According to TM, an atomically thin sheet of Lu2PbCl2 (R-3m) (1-layer slab) has an electron work function of 3.48 eV.
According to r²SCAN, a neutral S vacancy (next to 1 Ta) in a sheet of TaSnPtS6 (supercell size: 27 atoms) (remark: doubtful) has an electron work function of 5.11 eV.